{"formula": "a Si dangling bond (backed by three Si) near the interface of Al2O3 on Si(001)", "case": "0.5 Å into the Si from interface 2, the lower (001) face of Si against Al2O3, total charge 0, reaction: Si-H → H in one of that atom's back bonds", "xc": "r²SCAN + harmonic transition-state theory", "remark": "one path at one site in one model; only H's modes are counted; no tunnelling; the same calculation in HSE06 missed its lab check", "kinetic isotope effect on the forward rate, hydrogen over deuterium (at 125 °C)": 1.6, "kinetic isotope effect on the forward rate, hydrogen over deuterium (at 400 °C)": 1.5, "kinetic isotope effect on the reverse rate, hydrogen over deuterium (at 125 °C)": 1.4, "kinetic isotope effect on the reverse rate, hydrogen over deuterium (at 400 °C)": 1.4}
{"formula": "a Ga dangling bond (backed by two As and one O) near the interface of Al2O3 on cation-terminated In0.5Ga0.5As(001)", "case": "0.5 Å into the In0.5Ga0.5As from interface 2, the lower cation-terminated (001) face of In0.5Ga0.5As against Al2O3, total charge 0, reaction: Ga-H + NH3 → Ga-NH2 + H2", "xc": "r²SCAN + harmonic transition-state theory", "remark": "one path at one site in one model; only H's modes are counted; no tunnelling; not checked against measurements", "kinetic isotope effect on the forward rate, hydrogen over deuterium (at 125 °C)": 2.8, "kinetic isotope effect on the forward rate, hydrogen over deuterium (at 400 °C)": 1.9, "kinetic isotope effect on the reverse rate, hydrogen over deuterium (at 125 °C)": 1.4, "kinetic isotope effect on the reverse rate, hydrogen over deuterium (at 400 °C)": 1.5}
{"formula": "near-interface oxygen vacancy in a-Al2O3/a-SiO2", "case": "0.5 Å into the amorphous SiO2 from interface 1, total charge 0, reaction: the O vacancy + H2 → 2 H on its cations", "xc": "r²SCAN + harmonic transition-state theory", "remark": "one path at one site in one model; only H's modes are counted; no tunnelling; not checked against measurements", "kinetic isotope effect on the forward rate, hydrogen over deuterium (at 125 °C)": 1.8, "kinetic isotope effect on the forward rate, hydrogen over deuterium (at 400 °C)": 2.0, "kinetic isotope effect on the reverse rate, hydrogen over deuterium (at 125 °C)": 2.5, "kinetic isotope effect on the reverse rate, hydrogen over deuterium (at 400 °C)": 1.8}